Computed values

interstitial O in amorphous InGaZnO4 of low density (5.53 g/cm³) (charge -2, as an oxide ion, with O bonded to Ga at 1.83 Å, In at 2.12 Å, In at 2.27 Å) was studied in r2SCAN (remark: a learned potential made the glass), where its highest harmonic frequency from a partial Hessian of the defect atoms only equals 652 cm^-1 and its QTAIM charge of that O atom equals -1.32 e.